Computed values

wurtzite GaN (space group P63mc), Y on Ga's site, neutral / r²SCAN / minimum principal value of the onsite force-constant tensor Φ_ii of the yttrium atom: 17.9 eV/Å² / on-site force constant of Y along the intermediate principal axis: 21.4 eV/Å² / on-site force constant of Y along the stiffest direction: 21.4 eV/Å²
4H-SiC, yttrium dopant on a carbon site (Y_{C}), 4H polytype, quasi-cubic (k) C site, charge +2, 1 unpaired electron, Y relaxed off the site / PBEsol (remark: from a small supercell, whose images affect the defect strongly) / minimum principal value of the onsite force-constant tensor Φ_ii of the yttrium atom: 8.6 eV/Å² / on-site force constant of Y along the intermediate principal axis: 17.9 eV/Å² / on-site force constant of Y along the stiffest direction: 36.8 eV/Å²
cubic BAs, yttrium dopant on a boron site (Y_{B}), neutral, Y relaxed off the site, like an interstitial beside a vacancy / HSE06 (remark: from a small supercell, whose images affect the defect strongly) / minimum principal value of the onsite force-constant tensor Φ_ii of the yttrium atom: 7.7 eV/Å² / on-site force constant of Y along the intermediate principal axis: 24.2 eV/Å² / on-site force constant of Y along the stiffest direction: 24.2 eV/Å²
zinc-blende InAs (space group F-43m), yttrium dopant on an indium site (Y_{In}), neutral / r²SCAN (remark: the host's gap nearly or wholly closes in this functional) / isotropic on-site force constant of Y: 9.0 eV/Å²